We ran r2SCAN+rVV10 on Nb4Li2O11 in #12 and found that its average Bader volume of Li is 4.0 Å³, its average Bader volume of Nb is 9.8 Å³ and its average Bader volume of O is 15.9 Å³.
When EuTc(PO4)2 in C2/m is calculated with r2SCAN, the average Bader volume of Eu is 17.9 Å³, the average Bader volume of Tc is 10.9 Å³, the average Bader volume of P is 2.8 Å³ and the average Bader volume of O is 14.7 Å³.